Calculations on HfTaCr2C4 (P2/m, no. 10) with HSE06 (remark: not the ground state) yield a volume per atom of 10 A^3/atom.
Calculations on ZnLiPtPd (I4/mmm, no. 139) with r2SCAN yield a bulk modulus B0 of 132 GPa.
With r2SCAN+rVV10, we obtain for Cu3As2O8 (P-1, no. 2) (remark: not the ground state) a maximum local spin moment of 0.721 μB.
With r2SCAN, we obtain for In5P2N2Sb (C2, no. 5) a ⟨dNN⟩ (N site, 4-fold coordination) of 2.214 Å.
With rev-vdW-DF2, we obtain for Zn2PbSrO2S2 (P3m1, no. 156) (-1.2% axial strain in the [11-20] direction) a median photon energy of the optical transitions of 5.482 eV, a total energy per atom referenced to zero strain of 0.756 meV atom⁻¹ and a longitudinal stress in uniaxial tension (+) or compression (−) of -0.963 GPa.
With HISS, we obtain for NbTiC (P3m1, no. 156) (P3m1-type order, 50% pairs of dissimilar atoms) a calculated energy band gap of 0.0 eV.
Calculations on Ti2N2Se (P63/mmc, no. 194) with r2SCAN yield a density ρ of 5.254 g cm⁻³, an avg. NN distance rNN of 2.166 Å, an a-axis length of 3.431 Å, a unit-cell parameter c of 12.57 Å and a ⟨dNN⟩ (Ti site, 4-fold coordination) of 2.017 Å.
Calculations on Pb4GeTe5 (I4) with r2SCAN yield a volume per atom of 34 A^3/atom.
With r2SCAN, we obtain for Al5Cu3NiRh (P4mm, no. 99) an a-axis length of 2.972 Å, a unit-cell parameter c of 14.44 Å, a density ρ of 6.345 g cm⁻³, an avg. NN distance rNN of 2.538 Å, a d_min(Al–first shell) of 2.480 Å and a longest Al–neighbour distance in the first coordination sphere of 2.972 Å.
With TM, we obtain for MnMg6As2 (P-62m, no. 189) (+0.75% axial strain in the [0001] direction) a N(E) within ~0.2 eV of EF of 0.526 states/eV per atom, a degree of spin polarisation around EF of -56.12 %, a maximum local spin moment of 3.614 μB, a total energy per atom referenced to zero strain of 0.244 meV atom⁻¹ and a longitudinal stress in uniaxial tension (+) or compression (−) of 0.405 GPa.
Calculations on MgZr2N (Cmcm, no. 63) with HSE06 yield a calculated energy band gap of 0.0 eV.
With rev-vdW-DF2, we obtain for PbCN2 (P63/mmc, no. 194) a calculated Eg^dir of 1.938 eV.
With HSE06, we obtain for Al2TeO6 (P-31m, no. 162) (+1.5% equibiaxial strain in (11-20)) a (11-20) out-of-plane strain of -0.939 %.
With HSE06, we obtain for Au4W (I4/m, no. 87) a bulk modulus B0 of 189 GPa.
Calculations on CsSbCl6 (R-3m) with HSE06 yield a volume per atom of 35 A^3/atom.
Calculations on NiCo8MoTa2 (P3m1, no. 156) with PBEsol yield a volume per atom of 12 A^3/atom.